Calculated properties

1. atomic H adsorbed on Ni-terminated δ-Ni2Si(100) (axes b < a < c) precovered with 2.9 PF3 per nm², 1.05 nm² cell: rev-vdW-DF2 (remark: this method missed its lab check on clean surfaces) H2(g)-referenced formation energy -0.32 eV, ΔE_ads relative to the clean surface (positive = weaker adsorption) -0.05 eV
2. Zn-on-Hf substitutional defect near the amorphous HfO2/amorphous InGa3Zn2O8 heterointerface, 0.1 Å into the amorphous InGa3Zn2O8 from interface 1, at a site bonded to 6 O, Fermi level at the VBM of amorphous InGa3Zn2O8, against hcp Zn and hcp Hf: HISS (remark: one site in one model; includes a wider rearrangement of the stack; not converged with the cell's size; its depth differs with its charge; a hybrid's energy for a metal is a doubtful reference; not checked against measurements) ΔH_f (q = -2) 13.12 eV
3. CNH2 on the Al/Cu-terminated η2-CuAl(001) surface, with a the longest and b the shortest cell axis: rev-vdW-DF2 (remark: this method missed its lab check) ΔE_f (vs. CH4(g), NH3(g), H2(g)) 2.01 eV
4. NH2NH on F/Mo(321) at an F precoverage of 10.8 atoms/nm², A = 1.11 nm²: r²SCAN+rVV10//rev-vdW-DF2 (remark: the same calculation in rev-vdW-DF2 missed its lab check on clean surfaces) formation energy w.r.t. NH3(g) + H2(g) 0.50 eV, ΔE_ads relative to the clean surface (positive = weaker adsorption) 0.85 eV
5. an N vacancy near the interface of SiO2 on the polar faces of GaN, 0.7 Å into the GaN from interface 2, the N face, (000-1), of GaN against SiO2, at a site bonded to 3 Ga + 1 Si, Fermi level at the VBM of GaN, against N2 molecules: DFT-r2SCAN (remark: one site in one model; the defect moves or rebonds away from this site; not checked against measurements) ΔH_f (q = +2) 0.90 eV, ΔH_f (q = +1) 0.71 eV
6. CHCHCHCHCCH adsorbed on the Ir (100) facet: RPBE//rev-vdW-DF2 (remark: the same calculation in rev-vdW-DF2 missed its lab check) formation energy w.r.t. CH4(g) + H2(g) 6.18 eV
7. Ir(CH2CHCH) adsorbed on Si-terminated IrSi(011) (axes b < a < c) precovered with 15.3 Si per nm², A = 1.57 nm²: r²SCAN+rVV10//rev-vdW-DF2 (remark: the same calculation in rev-vdW-DF2 missed its lab check on clean surfaces; the surface itself rearranges; the layer is metastable) ΔE_f (vs. Ir(s), CH4(g), H2(g)) 1.56 eV
8. RuH(PF3)2* on CsCl-structured RuSi(110), Ru/Si-terminated, precovered with 12.3 Si nm⁻², A = 0.97 nm²: optB88-vdW//rev-vdW-DF2 (remark: the same calculation in rev-vdW-DF2 missed its lab check on clean surfaces; the surface itself rearranges) ΔE_f [Ru(s), HF(g), PH3(g), H2(g) reference] -5.69 eV, ΔE_ads relative to the clean surface (positive = weaker adsorption) -0.41 eV
9. oxygen vacancy near the interface of germanium (111) with GeO2, 3.0 Å from interface 1 on the amorphous GeO2 side, bonded to 2 Ge atoms, E_F at the valence-band top of Ge, relative to molecular O2: DFT-HSE06 (remark: one site in one model; not converged with the cell's size; not checked against measurements) ΔH_f (q = +2) 4.81 eV
10. one H substituting for O in amorphous In-Hf-Zn oxide (In:Hf:Zn = 3:1:2), site average, E_F at the conduction-band edge, referenced to ½O2 and ½H2: HSE06 (relaxed in HSE06) (remark: a learned potential made the glass; not checked against measurements; some of its traps are shallow in r2SCAN, and may ionise in a larger cell; at some sites another trap is over 1 eV lower) charged-state formation energy (q = -1) 4.32 eV
11. cyclo[CH2CH2CH2CH2CH] on D0₂₃ ZrAl3(110) with Al termination: r²SCAN+rVV10//rev-vdW-DF2 (remark: the same calculation in rev-vdW-DF2 missed its lab check) formation energy w.r.t. CH4(g) + H2(g) 4.07 eV
12. O vacancy near the interface of monoclinic ZrO2(001) on amorphous SiO2, 0.6 Å into the amorphous SiO2 from interface 2, at a site bonded to 1 Si + 1 Zr, Fermi level at the VBM of monoclinic ZrO2, against O2 molecules: DFT-r2SCAN (remark: one site in one model; not converged with the cell's size; not checked against measurements) ΔH_f (q = +2) -0.30 eV